With r2SCAN, we obtain for orthorhombic TiVNiSi3 [Amm2] a calculated density of 5.216 g cm⁻³, a nearest-neighbor distance averaged over all atoms of 2.493 Å, a lattice parameter along the a axis of 3.393 Å, a lattice constant b of 3.640 Å, a cell length c of 12.46 Å and a mean V-site bond distance (CN = 12) of 2.608 Å.